Simulation summary

| crystal | symmetry | case | functional | remark | result |
|---|---|---|---|---|---|
| zirconium disilicide | Cmcm, no. 63 | unsupported 0.84-nm-thick nanosheet with (110) faces, made, atomic layers: 14, termination: Si on both faces, as-cut spacing to next Si layer: 0.37 Å, temperature: 300 K, transport direction: [001] | RPBE on rescaled r2SCAN geometries | not checked against measurements | ballistic conductance per width 4.16 G₀/nm; ballistic conductance per cross-sectional area 0.383 ×10¹⁵ S/m²; ratio to the bulk's ballistic conductance per area 1.01; ratio to the bulk's conductivity (at the same constant relaxation time) 0.597 |
| β-gallium oxide | - | nearest-neighbor Fe_Ga–H_i pair, charge 0, spin 2, on the Ga site with 6 O at a mean 2.00 Å, about C1 symmetry, nucleus: O with 2 Ga at 1.81 to 1.82 Å and 1 Fe at 1.99 Å, 1.99 Å from the atom with the most spin | r2SCAN on HSE06 geometries | in a test radical the isotropic part was over 25% off the all-electron value | isotropic ¹⁷O hyperfine coupling a -15.5 MHz; axial ¹⁷O hyperfine coupling b (A∥ = a + 2b) -1.10 MHz |
| the reaction Ni(iPr-amd)* → Ni* + iPr-amd* on Al-terminated Ni2Al3(10-11) | - | iPr-amd: N,N'-diisopropylacetamidinate | RPBE//rev-vdW-DF2 | - | activation barrier from the adsorbed reactant 0.90 eV |
| adsorbed CO2 on fluorinated bixbyite-phase In2O3(111) with a bridging F density of 3.4 nm⁻² | - | molecular adsorption, coverage 0.56 nm⁻² | r2SCAN+rVV10 | a bond of the surface opens | shortest bond from adsorbate O to surface In 2.17 Å; shortest bond from adsorbate C to surface O 1.38 Å; largest change in C-O bond length on adsorption 0.097 Å |
| gaseous Mo(NtBu)2(NMe2)2 | - | name: bis(tert-butylimido)bis(dimethylamido)molybdenum | binary-encounter-Bethe (BEB) theory on G0W0 levels//ωB97X-D3(BJ) | not checked against measurements | electron-impact ionization rate coefficient (Maxwellian electrons, kT = 2 eV) 2e-15 m³/s; electron-impact ionization rate coefficient (Maxwellian electrons, kT = 3 eV) 1.3e-14 m³/s; electron-impact ionization rate coefficient (Maxwellian electrons, kT = 5 eV) 7.8e-14 m³/s; electron-impact ionization rate coefficient (Maxwellian electrons, kT = 10 eV) 3.8e-13 m³/s |
| Ge–Si bond oxidation in Ge(SiH3)(OH)2-SiH3 (SiGe cluster model) by aqueous H2O2 | - | stepwise oxidation mechanism, 6 additional explicit waters, etchant concentration 1 mol/L | ωB97M-V/SMD//B3LYP-D4 | this method missed its lab check; in ωB97M-V/SMD it lies below a neighboring minimum, so is no barrier from that side | Gibbs energy of the first transition state relative to the separated reactants (Si-O forms and 2 H transfers, 25 °C) 76.6 kJ/mol; Gibbs energy of the second transition state relative to the separated reactants (H transfer, 25 °C) 78.2 kJ/mol |
| Al5Mo | R-3c, no. 167 | nearest-neighbor O_i–V_Mo pair | DFT (r2SCAN) | - | relaxation volume (192-site supercell) 8.8 Å³; distance from the defect atom to the nearest Al atom 1.81 Å; distance from the O defect atom to the center of the vacant site 2.38 Å |
| polar orthorhombic (Pca21) HfO2 with Ce on 12.5% of the cation sites | - | (111) film at -2% biaxial strain, one quasi-random Hf28Ce4O64 cell, lowest unconstrained path found for polarization reversal in 32 formula units | HSE06 on r2SCAN+rVV10 geometries | the saddle is unconfirmed | calculated band gap (at the transition state) 4.0 eV |